DFT results

H2O* on Si-terminated NiSi2(111) precovered with 15.6 Si*/nm², cell cross-section 1.15 nm^2; r²SCAN+rVV10//rev-vdW-DF2 (remark: the same calculation in rev-vdW-DF2 missed its lab check on clean surfaces); adsorption energy (negative if bound): -0.20 eV
rutile TiO2 (P42/mnm, tetragonal), Co dopant on a Ti site (Co(Ti)), charge +1, spin 1, about C1 symmetry, nucleus: O with 1 Co at 1.81 Å and 2 Ti at 2.21 to 2.23 Å, with the most spin, mean of 2 alike; PBEsol on HSE06 geometries (remark: this charge is never the stable one); isotropic ¹⁷O hyperfine coupling a: -9.38 MHz; axial ¹⁷O hyperfine coupling b (A∥ = a + 2b): -32.8 MHz; quadrupole coupling eQVzz/h of ¹⁷O: -2.06 MHz; net spin on the atom (in its Voronoi cell): 0.437 electrons
zinc-blende InAs, Bi dopant on an As site (Bi(As)), uncharged defects, concentration 1×10^20 cm^-3; r²SCAN + T-matrix and Boltzmann transport (remark: this method missed its lab check; the host's gap nearly or wholly closes in this functional); mean phonon-defect scattering rate from the mass change alone (0.5 THz): 0.098 ns⁻¹; mean phonon-defect scattering rate from the mass change alone (1 THz): 4.6 ns⁻¹; mean phonon-defect scattering rate from the mass change alone (1.5 THz): 26 ns⁻¹; mean phonon-defect scattering rate from the mass change alone (2 THz): 9.7 ns⁻¹
polar o-phase ZrO2 (Pca21, No. 29) with anion-site fractions of 1.56% N and 1.56% F, unstressed, Zr32O62NF simulation cell, uniform polarization switching through a tetragonal intermediate structure; r²SCAN+rVV10 (remark: not checked against measurements); switching barrier: 42.8 meV per formula unit; energy of the reversed state relative to the start, with the dopants left in place: 2.4 meV per formula unit; spontaneous polarization (half the charge switched along c): 51.9 μC/cm²
hydroxylated wurtzite ZnO(0001) surface at a bridging OH coverage of 5.6 nm⁻², band of the bend of OH bonded to three Zn (mixed with the bend of OH bonded to Mo and Zn; Mo-O stretch of OH bonded to Mo and Zn; the lower in wavenumber of 2 such; one mode per cell) at the reacting site after the step O-H* + MoO2Cl2 → O-MoO2Cl* + HCl, supercell cross-section 1.1 nm²; r²SCAN+rVV10 (remark: the slab has an unscreened polarization field; the product may have lower forms); share of the named motion in the band: 51 %
a Si dangling bond (backed by three Si) with Al in place of the Si near the interface of SiO2 on Si0.75Ge0.25(001) strained to Si, 0.8 Å into the Si0.75Ge0.25 from interface 2; HSE06 (remark: one site in one model; this method missed its lab check); isotropic Al-27 hyperfine coupling of the atom with the most spin (charge state -1): 224.3 MHz
gas-phase protolysis SiH(N(CH3)2)(OCH3)2 + CH3OH → Si(N(CH3)2)(OCH3)3 + H2; PW6B95-D3(BJ)//ωB97X-D3(BJ); reaction enthalpy at 298 K: -110.1 kJ/mol
amorphous tin zinc oxide (Sn:Zn = 1:1 in atomic ratio) with interstitial hydrogen, mean of the samples; HSE06 (relaxed in HSE06) (remark: a learned potential made the glass; the activation energy is too high, to judge by measurements on In-Ga-Zn oxides); long-range migration barrier from the deepest site (charge +1): 1.27 eV
a-InGaZnO (In:Ga:Zn = 10:1:1), O atom (bonded to 3 In and 1 Zn; 3.27 Å from the defect) at interstitial H (charge +1; as a hydroxyl; nearest metals Zn at 2.5 Å, In at 2.8 Å, In at 2.9 Å, In at 2.9 Å and In at 3.0 Å); LAK on r²SCAN geometries (remark: such values missed their lab check; a learned potential made the glass); quadrupole coupling C_Q of ¹⁷O: 1.70 MHz
the reaction Al(CH3CH(CH2)CH3)2(hfac)* → Al(CH3CH(CH2)CH3)2* + hfac* on Al/Cu-terminated θ-CuAl2(101), hfac: hexafluoroacetylacetonate; RPBE//rev-vdW-DF2 (remark: this method puts whole depositions too far uphill; the surface itself rearranges); reaction energy (each species adsorbed separately): 0.58 eV
NiSi (Pnma), Ga on Si's site, MnP type structure, 96-site supercell; r2SCAN; Bader charge of Ga: 0.44 e; shortest Ga-Ni distance: 2.35 Å; coordination number of Ga: 8; relaxation volume: 2.4 Å³; lowest principal value of the elastic dipole tensor: 1.7 eV; middle principal value of the elastic dipole tensor: 2.4 eV
periclase (MgO), Mg monovacancy next to a Sc dopant on a Mg site (V(Mg)–Sc(Mg)), charge +2, spin 3/2, about C2v symmetry, nucleus: Mg with 6 O at 2.01 to 2.24 Å, 2.24 Å from the atom with the most spin, mean of 2 alike; r²SCAN on HSE06 geometries; quadrupole coupling eQVzz/h of ²⁵Mg: 4.08 MHz; net spin on the atom (in its Voronoi cell): 0.005 electrons
wurtzite GaN, Sn dopant on a Ga site next to a Mn dopant on a Ga site (Sn(Ga)–Mn(Ga)), charge +1, spin 2, about C1 symmetry, nucleus: Ga with 4 N at 1.94 to 1.96 Å, 3.16 Å from the atom with the most spin; DD-PBE0 on HSE06 geometries (remark: the isotropic part lacks core polarization); isotropic ⁶⁹Ga hyperfine coupling a: 17.2 MHz; axial ⁶⁹Ga hyperfine coupling b (A∥ = a + 2b): 1.24 MHz
Ga substituting for As near the interface of HfO2 on GaAs(110), interface 1, upper (110) surface of GaAs adjoining HfO2: site 3.1 Å within GaAs, bonded to 4 Ga; HSE06 (remark: one site in one model; this method missed its lab check; includes rebonding); mass-weighted displacement ΔQ between the charge states (0/-2): 18.2 amu^½ Å
monoclinic HfO2 (P21/c), Si on Hf's site next to interstitial Li, charge 0, spin 1/2, about C1 symmetry, nucleus: O with 1 Si at 1.64 Å and 2 Hf at 2.10 to 2.18 Å, 1.64 Å from the atom with the most spin; HSE06 (remark: this charge is never the stable one); principal ¹⁷O hyperfine value (smallest in size): -31.3 MHz; principal ¹⁷O hyperfine value (middle in size): -32.1 MHz; principal ¹⁷O hyperfine value (largest in size): -60.2 MHz; core-polarization part of the isotropic ¹⁷O hyperfine coupling: 6.98 MHz
SiH3CH3 on Si-terminated C54 TiSi2(111) with 17.6 preadsorbed Ti atoms per nm², cell cross-section 1.36 nm^2; r²SCAN+rVV10//rev-vdW-DF2 (remark: the same calculation in rev-vdW-DF2 missed its lab check on clean surfaces; the program warned about an electronic state; an adsorbed state may be short-lived; it may split as it lands); adsorption energy (negative if bound): -2.35 eV
amorphous InGaZnO4 surface model (OH coverage = 6.9 nm⁻²), band of the O-H stretch of OH bonded to two Zn (mixed with the O-H stretch of OH bonded to Ga and In; one mode per cell) at the reacting site after the step O-H* + O-SiH3* → (O)2SiH2* + H2 (earlier: SiH3(NiPr2) binds at O-H and loses NiPr2 as HNiPr2), supercell cross-section 1.2 nm²; PBEsol (remark: not checked against measurements; one small patch, and a learned potential made the glass; the product may have lower forms; rough, from few k-points); infrared intensity (per cell, summed over both in-plane directions): 100 km/mol
unmodified molybdenum (110), ordered monolayer of the sulfonic acid C6H6O3S (R-SO3H → RSO3* + ½ H2, R = phenyl), packing density 3.58 molecules/nm², 1 per supercell; rev-vdW-DF2 (remark: not checked against measurements); reaction energy per molecule (from the uncoated surface and the gas, negative if favourable): -2.74 eV; reaction energy per area (from the uncoated surface and the gas, negative if favourable): -9.8 eV/nm²; work function of the uncoated surface: 4.85 eV
Si-I, C in an interstitial position next to a Pt substitutional (C(i)–Pt(Si)), net spin moment: 1 μB for charge +1, 0 μB for charge 0, metastable defect configuration for charge 0; HSE06 (remark: the same atoms are lower as another defect; a lower electronic state was found; such values missed their lab check); emission width at 0 K (electron capture at charge +1): 0.11 eV; emission width at 0 K (hole capture at charge 0): 0.11 eV
monoclinic Ga2O3, O monovacancy next to a Ca dopant on a Ga site (V(O)–Ca(Ga)), O site: 3-fold Ga coordination, mean distance 1.91 Å, Ga site: 6-fold O coordination, mean distance 2.00 Å, net moment 1 μB (q = +2) and 0 μB (q = +1), metastable geometry for q = +2; DD-r²SCAN; mass-weighted displacement ΔQ between the charge states (+2/+1): 3.12 amu^½ Å; largest displacement of an atom between the charge states (+2/+1): 0.22 Å
ordered Hf0.5Zr0.5O2 (Pc, monoclinic), Ta dopant on a Hf site next to a La dopant on a Zr site (Ta(Hf)–La(Zr)), polar orthorhombic phase, Hf and Zr in alternate (001) planes, charge -1, spin 1/2, about C1 symmetry, nucleus: O with 1 Ta at 2.14 Å, 2 Zr at 2.14 to 2.29 Å and 1 Hf at 2.20 Å, 2.14 Å from the atom with the most spin; PBEsol on HSE06 geometries (remark: the sign means little, as η is near 1); quadrupole coupling eQVzz/h of ¹⁷O: -1.06 MHz
hydroxylated rutile-SnO2(110) carrying 4.7 terminal OH nm⁻² and 4.7 bridging OH nm⁻², reaction O-H* + TiCl4 → O-TiCl3* + HCl (first ligand exchange), periodic surface cell, 1.29 nm²; transition-state theory on RPBE//r²SCAN+rVV10 (remark: r2SCAN+rVV10 missed its lab check on barriers; sensitive to the slab's thickness; the saddle may be that of another motion); log10 of the rate of crossing the barrier in s⁻¹ (from the gas at 1 Torr, per free site, 100 °C): -8.4; log10 of the rate of crossing the barrier in s⁻¹ (from the gas at 1 Torr, per free site, 200 °C): -6.1; log10 of the rate of crossing the barrier in s⁻¹ (from the gas at 1 Torr, per free site, 300 °C): -4.6; log10 of the rate of crossing the barrier in s⁻¹ (from the gas at 1 Torr, per free site, 400 °C): -3.5
hydrolytic Si–O bond scission by water alone in aqueous Si(OH)3-OAl(OH)2(H2O) (a molecular model of aluminum silicate), associative mechanism, in pure water, 3 extra water molecules treated explicitly; ωB97M-V/SMD//B3LYP-D4 (remark: this method missed its lab check; the metal has fewer neighbors than in many solids, so may react far more easily than its film; the metal may hold too few waters; forms with a further bridge, which can be much lower, were left out); continuum solvation part of the Gibbs energy barrier at 25 °C: 6.9 kJ/mol; zero-point part of the Gibbs energy barrier at 25 °C: -2.6 kJ/mol; thermal enthalpy part of the Gibbs energy barrier at 25 °C: -0.6 kJ/mol; entropic (-TΔS) part of the Gibbs energy barrier at 25 °C: 1.1 kJ/mol
bixbyite In2O3 (Ia-3), Ti on In's site next to interstitial O, charge -1, on the In site with 6 O at 2.13 to 2.23 Å, atom: In with 7 O at 2.14 to 2.32 Å, 2.2 Å from the defect; PBEsol ΔSCF on r²SCAN geometries (remark: such values missed their lab check, which had only other elements); core-level In 3d binding-energy shift (relative to the same site in the perfect crystal): -0.49 eV; core-level In 3d binding-energy shift (relative to the mean over In's sites in the perfect crystal): -0.48 eV